Calculated properties

| crystal | symmetry | system | theory | remark | result |
|---|---|---|---|---|---|
| CW | P-6m2, hexagonal | copper atoms randomly occupying tungsten lattice sites, 2.9 defects per 100 lattice sites, i.e. 6% of the W sublattice, static lattice, directionally averaged | r²SCAN + Kubo-Greenwood on PBEsol geometries | - | residual resistivity ρ_0 281 uOhm cm; residual resistivity per unit defect concentration 96 μΩ cm per % of sites |
| Mo | Im-3m, cubic | copper atoms randomly occupying molybdenum lattice sites, c = 6.0/100 per lattice site, no phonons, direction-averaged | LDA + Kubo-Greenwood on PBEsol geometries | - | residual resistivity ρ_0 33.1 uOhm cm; residual resistivity per unit defect concentration 5.5 μΩ cm per % of sites |
| Hf2Si | I4/mcm, tetragonal | randomly distributed Hf vacancies, 6.2 defects per 100 lattice sites, i.e. 9% of the Hf sublattice, static lattice, directionally averaged | LDA + Kubo-Greenwood on PBEsol geometries | not fully relaxed | residual resistivity ρ_0 149 uOhm cm; residual resistivity per unit defect concentration 24 μΩ cm per % of sites |
| AlTi | P4/mmm, tetragonal | chlorine atoms randomly occupying aluminum lattice sites, 5.9 defects per 100 lattice sites, i.e. 12% of the Al sublattice, static lattice, directionally averaged | r²SCAN + Kubo-Greenwood on PBEsol geometries | many defects may have changed form on relaxing | residual resistivity ρ_0 72.8 uOhm cm; residual resistivity per unit defect concentration 12 μΩ cm per % of sites |
| AlNi | Pm-3m, cubic | silver atoms randomly occupying aluminum lattice sites, 2.8 defects per 100 lattice sites, i.e. 6% of the Al sublattice, static lattice, directionally averaged | r²SCAN + Kubo-Greenwood on PBEsol geometries | - | residual resistivity ρ_0 5.6 uOhm cm; residual resistivity per unit defect concentration 2.0 μΩ cm per % of sites |
| Mo60Si15C25 (amorphous) | - | quenched from the melt, no thermal motion | r²SCAN + Kubo-Greenwood on PBEsol geometries | this method missed its lab check on glasses; some light atoms bonded to each other; a learned potential made the glass | residual resistivity ρ_0 163 uOhm cm |
| Al | Fm-3m, cubic | tungsten atoms randomly occupying aluminum lattice sites, c = 2.9/100 per lattice site, no phonons, direction-averaged | LDA + Kubo-Greenwood on PBEsol geometries | - | residual resistivity ρ_0 19.7 uOhm cm; residual resistivity per unit defect concentration 6.8 μΩ cm per % of sites |
| W | Im-3m, cubic | titanium atoms randomly occupying tungsten lattice sites, c = 3.0/100 per lattice site, no phonons, direction-averaged | PBEsol + Kubo-Greenwood | the extrapolation to zero broadening is over 20% unsure; spin-orbit coupling, which is left out, would probably raise it | residual resistivity ρ_0 2.8 uOhm cm; residual resistivity per unit defect concentration 0.93 μΩ cm per % of sites |
| Ru | P63/mmc, hexagonal | copper atoms randomly occupying ruthenium lattice sites, c = 3.1/100 per lattice site, no phonons, direction-averaged | r²SCAN + Kubo-Greenwood on PBEsol geometries | - | residual resistivity ρ_0 13.2 uOhm cm; residual resistivity per unit defect concentration 4.2 μΩ cm per % of sites |
| NiSi2 | Fm-3m, cubic | platinum atoms randomly occupying nickel lattice sites, 12.1 defects per 100 lattice sites, i.e. 36% of the Ni sublattice, static lattice, directionally averaged | r²SCAN + Kubo-Greenwood on PBEsol geometries | - | residual resistivity ρ_0 44.3 uOhm cm; residual resistivity per unit defect concentration 3.7 μΩ cm per % of sites |
| Ir | Fm-3m, cubic | magnesium atoms randomly occupying iridium lattice sites, c = 12.0/100 per lattice site, no phonons, direction-averaged | r²SCAN + Kubo-Greenwood on PBEsol geometries | spin-orbit coupling, which is left out, would probably raise it | residual resistivity ρ_0 54.2 uOhm cm; residual resistivity per unit defect concentration 4.5 μΩ cm per % of sites |
| Ti45N30O25 (amorphous) | - | quenched from the melt, no thermal motion | r²SCAN + Kubo-Greenwood on PBEsol geometries | this method missed its lab check on glasses; the true value may be far higher, owing to localization; a learned potential made the glass | residual resistivity ρ_0 349 uOhm cm |